Formula & Case & Functional & Remark & Transition level above valence band of amorphous InGaZnO4 (+2/0) [eV] \\
\hline
oxygen vacancy with added hydrogen and fluorine near the interface between amorphous SiO$_2$ and amorphous InGaZnO$_4$ (model 2) & at a depth of 6.6 Å in amorphous InGaZnO$_4$ from interface 1 & r²SCAN & one site in one model; one charge is only metastable; the glass itself may hold the carrier; the same calculation in HSE06 missed its lab check & 1.93 \\